Calculated properties

| Crystal | Space group | Case | Theory | Result | measured |
|---|---|---|---|---|---|
| monoclinic BiSe2(10-1) covered by hexagonal BeO(10-10) | - | - | r²SCAN+rVV10 with HSE06 band edges | valence offset (film less substrate) -2.69 eV; conduction offset (film less substrate) 6.20 eV | - |
| CaHgSn | P63mc | - | r²SCAN | quadrupole coupling size (Hg) 87.2 MHz; highest NQR line (Hg) 43.6 MHz | - |
| filled skutterudite CeFe4P12 | - | geometry optimized with r2SCAN | G0W0 from HSE06 | calculated least direct gap 0.74 eV | optical gap = 0.23 eV (filled skutterudite, optical) |
| Cs2LiMn(CN)6 | C2/m | - | r²SCAN | nearest neighbours (C–N) 1.16 Å; nearest neighbours (Mn–C) 1.96 Å; nearest neighbours (Li–N) 2.21 Å; nearest neighbours (Cs–N) 3.47 Å | - |